Calculated properties

loss of one H atom from adsorbed CHCHCCH(O)CH2CH2CC to the Rh(100) surface, leaving CHCHCCH(O)CH2CHCC* and H* / optB88-vdW//rev-vdW-DF2 (remark: the same calculation in rev-vdW-DF2 missed its lab check) / E_a from the adsorbed reactant 1.24 eV
reaction Ni(iPr-amd)2* → Ni(CH3CH(CH2)NC(CH3)NCH(CH3)CH3)(iPr-amd)* + H* on Al/Ni-terminated NiAl(110) precovered with 1.8 CH3CH(CH2)CH3 per nm², 1.64 nm² cell, iPr-amd: N,N'-diisopropylacetamidinate / rev-vdW-DF2 (remark: this method missed its lab check on clean surfaces' barriers) / E_a from the adsorbed reactant 1.01 eV
elementary step HF* → F* + H* on the Si-terminated NbSi2(10-12) surface bearing 16.3 pre-adsorbed F per nm², slab area 1.53 × 10⁻¹⁴ cm² per cell / rev-vdW-DF2 (remark: this method missed its lab check on clean surfaces' barriers; the surface itself rearranges; the layer has a lower arrangement that the search missed; the barrier may be too high, as the path starts above the reactants' lowest state; the layer rearranges into a higher form than its reference, and a lower one may exist; may include a further rebuilding of the surface) / E_a from the adsorbed reactant 1.20 eV
RuCl4* → RuCl3* + Cl* on CsCl-type RuSi(110), Ru/Si termination, 7.2 CH3 per nm² precoverage, slab area 0.97 × 10⁻¹⁴ cm² per cell / rev-vdW-DF2 (remark: this method missed its lab check on clean surfaces' barriers; the surface itself rearranges; the layer rearranges into a higher form than its reference, and a lower one may exist; the saddle has no imaginary mode on a rigid slab) / E_a from the adsorbed reactant 0.77 eV
Si2H6* → 2 SiH3* at the Si-terminated tetragonal MoSi2(112) surface covered beforehand by 19.4 Mo per square nanometre, slab area 1.24 × 10⁻¹⁴ cm² per cell / optB88-vdW//rev-vdW-DF2 (remark: the same calculation in rev-vdW-DF2 missed its lab check on clean surfaces' barriers; the surface itself rearranges; the layer rearranges into a lower form than its reference; an adsorbed state may be short-lived; it may split as it lands; the path may rise further; only an estimate, as no saddle converged; further bonds break past the saddle) / E_a from the adsorbed reactant 0.28 eV
the reaction Ti(CH3)Cl3* → TiCl3* + CH3* on Si-terminated C49-TiSi2(021) (axes a < c < b) / optB88-vdW//rev-vdW-DF2 (remark: the same calculation in rev-vdW-DF2 missed its lab check; an adsorbed state has a lower form, perhaps behind a barrier; DFT didn't follow the whole path) / E_a from the adsorbed reactant 0.53 eV
decomposition of CH2NH2* into CH2NH* and H* over Ni/Si-terminated NiSi(010) (lattice constants ordered b < a < c) / RPBE//rev-vdW-DF2 / E_a from the adsorbed reactant 0.99 eV
cleavage of CH2NH2* into CHNH2* + H* on a D0₂₃ ZrAl3(110) slab terminated by Al / r2SCAN+rVV10//rev-vdW-DF2 (remark: the same calculation in rev-vdW-DF2 missed its lab check) / E_a from the adsorbed reactant 1.51 eV
surface reaction CH3CH2OH* → CH2CH2OH* + H* on the (111) face of iridium at an initial methylcyclopentadienyl (MeCp) coverage of 1.9 nm⁻², slab area 1.61 × 10⁻¹⁴ cm² per cell / rev-vdW-DF2 (remark: this method missed its lab check on clean surfaces' barriers) / E_a from the adsorbed reactant 0.83 eV / E_a,rev (from separately adsorbed products) 0.95 eV
reaction HfH(NH2)CpCl2* → Hf(NH2)CpCl2* + H* on Hf/N-terminated HfN(100) / r2SCAN+rVV10//rev-vdW-DF2 (remark: the same calculation in rev-vdW-DF2 missed its lab check) / E_a from the adsorbed reactant 0.93 eV
dissociation of Mo(NH2)(CO)4* into Mo(NH2)(CO)3* and CO* on Mo/N-terminated β-Mo2N(001) / RPBE//rev-vdW-DF2 (remark: a ligand is bound by another atom than usual; the barrier may be far too high, as the path may not begin at the reactant's lowest pose) / E_a from the adsorbed reactant 0.42 eV
SiH3SiHSiH3–H bond-breaking step Si3H8* → SiH3SiHSiH3* + H* on Si-terminated Mo3Si(110) with 3.7 PF3 nm⁻² preadsorbed, slab area 1.35 × 10⁻¹⁴ cm² per cell / optB88-vdW//rev-vdW-DF2 (remark: the same calculation in rev-vdW-DF2 missed its lab check on clean surfaces' barriers; the layer rearranges into a higher form than its reference, and a lower one may exist; the barrier may be too high, as the path starts above the reactants' lowest state) / E_a from the adsorbed reactant 0.93 eV / E_a,rev (from separately adsorbed products) 1.12 eV
HCHO(a) → HCO(a) + H(a) on the Ru(0001) surface with a preadsorbed chlorine density of 5.9 atoms/nm², slab area 1.02 × 10⁻¹⁴ cm² per cell / rev-vdW-DF2 (remark: this method missed its lab check on clean surfaces' barriers) / E_a from the adsorbed reactant 0.14 eV / E_a,rev (from separately adsorbed products) 0.70 eV / TS energy shift, covered minus clean surface, gas-referenced 0.55 eV
CH3NH* → CH2NH* + H* on the Al-terminated Ni2Al3(10-11) surface / r2SCAN+rVV10//rev-vdW-DF2 (remark: the same calculation in rev-vdW-DF2 missed its lab check; the barrier may be too low, as DFT didn't follow the whole path) / E_a from the adsorbed reactant 1.42 eV
the reaction Ti(CH3)Cl* → Ti(CH3)* + Cl* on Si/Ti-terminated Ti5Si3(0001) / r2SCAN+rVV10//rev-vdW-DF2 (remark: the same calculation in rev-vdW-DF2 missed its lab check; run without spin, with rev-vdW-DF2's change with spin added; the program warned about an electronic state) / E_a from the adsorbed reactant 0.46 eV
reaction Si2Cl6* → 2 SiCl3* on Si-terminated CoSi2(111) precovered with 8.1 Cl per nm², slab area 1.12 × 10⁻¹⁴ cm² per cell / optB88-vdW//rev-vdW-DF2 (remark: the same calculation in rev-vdW-DF2 missed its lab check on clean surfaces' barriers; the surface itself rearranges; the barrier may be too high, as the path starts above the reactants' lowest state; the layer rearranges into a higher form than its reference, and a lower one may exist; only an estimate, as no saddle converged; further bonds break past the saddle) / E_a from the adsorbed reactant 5.90 eV
elementary step HCOOH* → CHOH* + O* on O-covered Mo(110) with 6.2 preadsorbed O atoms per nm², slab area 1.12 × 10⁻¹⁴ cm² per cell / rev-vdW-DF2 (remark: this method missed its lab check on clean surfaces' barriers; the barrier may be too high, as the path starts above the reactants' lowest state) / E_a from the adsorbed reactant 0.45 eV
reaction AlH3(N(CH3)3)* → AlH2(N(CH3)3)* + H* on Al/Co-terminated CoAl(110) precovered with 6.6 CO per nm², slab area 0.91 × 10⁻¹⁴ cm² per cell / optB88-vdW//rev-vdW-DF2 (remark: the same calculation in rev-vdW-DF2 missed its lab check on clean surfaces' barriers; the saddle has no imaginary mode on a rigid slab) / E_a from the adsorbed reactant 0.95 eV / apparent activation energy relative to the gas-phase reactant -1.96 eV / TS energy shift, covered minus clean surface, gas-referenced 1.28 eV
the reaction SiH3OCH3* → SiH2OCH3* + H* on Si-terminated HfSi(210) (axes b < c < a) / RPBE//rev-vdW-DF2 / E_a from the adsorbed reactant 0.16 eV / apparent activation energy relative to the gas-phase reactant -0.58 eV
reaction Cu(P(CH3)3)(acac)* → Cu(P(CH3)3)* + acac* on Al-terminated θ-CuAl2(001) precovered with 16.4 H per nm², 1.83 nm² cell, acac: acetylacetonate / r2SCAN+rVV10//rev-vdW-DF2 (remark: the same calculation in rev-vdW-DF2 missed its lab check on clean surfaces' barriers; the surface itself rearranges; a bond is so stretched that an adsorbate may be little more than its pieces; the layer rearranges into a higher form than its reference, and a lower one may exist; an adsorbed state may be short-lived; it may split as it lands; may include a further rebuilding of the surface; further bonds break past the saddle) / E_a from the adsorbed reactant 0.16 eV
the reaction CHNC* → CH* + CN* on Al/Ru-terminated RuAl(110) / rev-vdW-DF2 (remark: this method missed its lab check) / E_a from the adsorbed reactant 0.36 eV
surface reaction WO2Cl2_ad → WOCl2_ad + O_ad on Si-terminated WSi2(112) (tetragonal phase) in the presence of 5.6 coadsorbed I per nm², slab area 1.24 × 10⁻¹⁴ cm² per cell / r2SCAN+rVV10//rev-vdW-DF2 (remark: the same calculation in rev-vdW-DF2 missed its lab check on clean surfaces' barriers; the surface itself rearranges; the layer rearranges into a lower form than its reference; an adsorbed state may be short-lived; counts from the reactant's rearranged layer; the top may be too high, as its layer is in a higher form than the reactant's; may include a further rebuilding of the surface) / E_a from the adsorbed reactant 0.79 eV
breakup of surface-bound SiBrI2 into an adsorbed SiI2 fragment and one bromine adatom on the scandium/silicon-terminated (010) face of ScSi (c the shortest axis, b the longest) / optB88-vdW//rev-vdW-DF2 (remark: the same calculation in rev-vdW-DF2 missed its lab check; the saddle is mainly another motion than the bond's breaking; a reactant or product has no intact minimum; further bonds break past the saddle) / E_a from the adsorbed reactant 0.02 eV
reaction Si3H8* → SiH3SiHSiH3* + H* on Si-terminated MnP-type RhSi(011) (axes b < a < c) precovered with 4.4 PF3 per nm², slab area 1.58 × 10⁻¹⁴ cm² per cell / r2SCAN+rVV10//rev-vdW-DF2 (remark: the same calculation in rev-vdW-DF2 missed its lab check on clean surfaces' barriers; it may split as it lands) / E_a from the adsorbed reactant 0.28 eV
TiF2* dissociation into TiF* and F* on Al-terminated Al3Ti(110) with 10.7 preadsorbed C atoms per nm², slab area 1.4 × 10⁻¹⁴ cm² per cell / rev-vdW-DF2 (remark: this method missed its lab check on clean surfaces' barriers; the surface itself rearranges; the layer rearranges into a lower form than its reference; an adsorbed state may be short-lived; the layer has a lower arrangement that the search missed; the saddle has no imaginary mode on a rigid slab; counts from the reactant's rearranged layer; the top may be too high, as its layer is in a higher form than the reactant's; may include a further rebuilding of the surface; the saddle is mainly another motion than the bond's breaking) / E_a from the adsorbed reactant 0.68 eV
the reaction Al(N(CH3)2)2Cl* → Al(N(CH3)2)2* + Cl* on Al/Cu-terminated η2-CuAl(001) (axes b < c < a) / rev-vdW-DF2 (remark: this method missed its lab check) / E_a from the adsorbed reactant 0.95 eV / apparent activation energy relative to the gas-phase reactant -2.28 eV
the reaction Co(iPr-dad)2* → Co(iPr-dad)* + iPr-dad* on Co/Si-terminated CoSi(100) precovered with 0.6 iPr-dad per nm², 1.56 nm² cell, iPr-dad: 1,4-diisopropyl-1,4-diazabutadiene / rev-vdW-DF2 (remark: this method missed its lab check on clean surfaces' barriers; close to its periodic image, so may depend on the cell's size; a lower path may have been missed; only an estimate, as no saddle converged) / E_a from the adsorbed reactant 1.75 eV
loss of one H atom from adsorbed CH3CH2CH3 to the W(110) surface, leaving CH3CHCH3* and H* / r2SCAN+rVV10//rev-vdW-DF2 (remark: the same calculation in rev-vdW-DF2 missed its lab check) / E_a from the adsorbed reactant 0.59 eV / apparent activation energy relative to the gas-phase reactant 0.12 eV
the reaction Zr(MeCp)2* → Zr(MeCp)* + (MeCp)* on Si-terminated ZrSi2(021) (axes c < a < b) / RPBE//rev-vdW-DF2 (remark: DFT didn't follow the whole path) / E_a from the adsorbed reactant 1.18 eV